{"formula": "YNiZn", "sg": "Pmma", "xc": "r²SCAN", "average volume of yttrium atoms by Bader partitioning [Å3]": 15.8, "average volume of nickel atoms by Bader partitioning [Å3]": 18.8, "average volume of zinc atoms by Bader partitioning [Å3]": 19.0}
{"formula": "Co3AsO8", "sg": "#12", "xc": "r2SCAN+U shifted to the HSE06 gap", "calculated excess of the optical onset over the energy gap [eV]": 0.06, "direct-transition absorption onset at α = 10 × 10⁴ cm⁻¹ [eV]": 2.99, "optical absorption coefficient for vertical transitions at a wavelength of 589 nm [per μm]": 0.00, "ideal solar cell efficiency η (thickness L = 0.5 μm, direct absorption) [%]": 9.3}
{"formula": "Sr6Sn2Si", "sg": "#189", "xc": "r²SCAN", "lightness in the CIE L*a*b* color space": 77, "CIELAB a*": -5, "CIELAB yellow-blue coordinate b*": 12, "C* value in CIELAB color space": 13}
{"formula": "Zr3PdN", "sg": "Cmcm", "xc": "r²SCAN", "shear modulus of elasticity [GPa]": 75.0, "tensile modulus [GPa]": 195, "negative ratio of transverse to axial strain": 0.30, "D_calc [g/cm3]": 7.64, "bulk modulus [GPa]": 162, "elastic anisotropy (universal index)": 0.15}
{"formula": "Rb3KI4", "sg": "#13", "xc": "r2SCAN+rVV10", "calculated lowest direct bandgap including spin-orbit interaction [eV]": 4.14}
{"formula": "La2Mo2O9", "sg": "#1", "xc": "r²SCAN", "heat of formation [eV atom⁻¹]": -2.87}
{"formula": "GdBiO2I2", "sg": "#99", "xc": "HSE", "calculated Eg (direct) [eV]": 3.05, "calculated Eg^SOC [eV]": 2.08}
{"formula": "Mg7Ga4", "sg": "#187", "xc": "r²SCAN", "lightness in the CIE L*a*b* color space": 90, "CIELAB a*": -3, "CIELAB yellow-blue coordinate b*": 0.00, "C* value in CIELAB color space": 3}